{"compound": "Cu", "space_group": "Fm-3m", "system": "Pt impurity on the (100) surface, on unreconstructed stepped (9 -1 1) with 11.4 Å terraces and step edges parallel to [011], one Pt every 7.6 Å along the step direction", "method": "RPBE on rescaled PBEsol geometries", "remark": "the same calculation in r2SCAN+rVV10 missed its lab check", "energy gain on moving from the preferred terrace site to the preferred step site (positive if more stable at the step) [eV]": 0.21, "step energy change Δβ per unit length (Pt moved from terrace to step) [meV/Å]": -27, "log10 enrichment factor of the preferred step site over the preferred terrace site from dilute-limit Boltzmann statistics at 25 °C": 3.6, "log10 enrichment factor of the preferred step site over the preferred terrace site from dilute-limit Boltzmann statistics at 200 °C": 2.3, "log10 enrichment factor of the preferred step site over the preferred terrace site from dilute-limit Boltzmann statistics at 400 °C": 1.6}
{"compound": "Al", "space_group": "Fm-3m", "system": "atomic O adsorbate on the (111)-oriented surface, unreconstructed vicinal (332) surface, close-packed B-type steps (triangular microfacet), terrace width 13.1 Å, one O atom per 8.5 Å of step length", "method": "r2SCAN+rVV10 on rescaled PBEsol geometries", "remark": "this method missed its lab check", "energy gain on moving from the preferred terrace site to the preferred step site (positive if more stable at the step) [eV]": -0.08, "step energy change Δβ per unit length (O moved from terrace to step) [meV/Å]": 9, "log10 enrichment factor of the preferred step site over the preferred terrace site from dilute-limit Boltzmann statistics at 25 °C": -1.3, "log10 enrichment factor of the preferred step site over the preferred terrace site from dilute-limit Boltzmann statistics at 200 °C": -0.8, "log10 enrichment factor of the preferred step site over the preferred terrace site from dilute-limit Boltzmann statistics at 400 °C": -0.6}
{"compound": "Ru", "space_group": "P63/mmc", "system": "W impurity on the (0001) surface, stepped (01-19), unreconstructed, step type: A (close-packed, square microfacet), step sequence: alternating A/B, avg. terrace width: 10.5 Å, W line density: 1 per 8.1 Å of step", "method": "PBEsol", "remark": "the same calculation in r2SCAN+rVV10 missed its lab check", "energy gain on moving from the preferred terrace site to the preferred step site (positive if more stable at the step) [eV]": 0.24, "step energy change Δβ per unit length (W moved from terrace to step) [meV/Å]": -30, "log10 enrichment factor of the preferred step site over the preferred terrace site from dilute-limit Boltzmann statistics at 25 °C": 4.1, "log10 enrichment factor of the preferred step site over the preferred terrace site from dilute-limit Boltzmann statistics at 200 °C": 2.6, "log10 enrichment factor of the preferred step site over the preferred terrace site from dilute-limit Boltzmann statistics at 400 °C": 1.8}
{"compound": "Mo", "space_group": "Im-3m", "system": "Pt impurity on the (110) surface, on unreconstructed stepped (5 4 -1) with 11.5 Å terraces and step edges parallel to [1-11], one Pt every 8.1 Å along the step direction", "method": "r2SCAN+rVV10 on rescaled PBEsol geometries", "remark": "this method missed its lab check", "energy gain on moving from the preferred terrace site to the preferred step site (positive if more stable at the step) [eV]": 0.25, "step energy change Δβ per unit length (Pt moved from terrace to step) [meV/Å]": -31, "log10 enrichment factor of the preferred step site over the preferred terrace site from dilute-limit Boltzmann statistics at 25 °C": 4.2, "log10 enrichment factor of the preferred step site over the preferred terrace site from dilute-limit Boltzmann statistics at 200 °C": 2.7, "log10 enrichment factor of the preferred step site over the preferred terrace site from dilute-limit Boltzmann statistics at 400 °C": 1.9}